formula, space group, system, theory, remark, result
tetragonal IrRuCaSi2, I-4m2, "(100) face, 6.2 Å thick layer", rev-vdW-DF2, doubtful: it includes the strain energy of another functional's geometry, surface energy per unit area 2.12 J/m²
CuGaCl2I2, P1, "Se substituting for Cl (site 1 of 2), 1 in 12", HSE06, -, computed largest eigenvalue gap in the neighborhood of the Fermi level 2.086 eV; computed energy separation between the highest filled and lowest empty states 1.409 eV; net spin magnetic moment per cell 1 μ_B; largest local spin magnetic moment μ_spin 0.384 μ_B
tetragonal Ag2Ti3, I4/mmm, -, LDA, -, density of electronic states g(E) within roughly 0.4 eV on either side of the Fermi level 1.119 states/eV per atom
tetragonal Cu5Ag, P4/mmm, "(110) face, 3.7 Å thick layer", HISS, -, E_vac − E_F 4.61 eV